Calculated properties

r²SCAN gives NbTa$_3$Si$_2$ (Fmm2) (lattice parameters set to HfTa$_3$Si$_2$ values) a resistivity ρ at 300 K of 44.7 μΩ cm.
PBEsol predicts that Zn$_2$AsN$_3$ (Cmc2$_1$) has a bulk modulus of 166 GPa.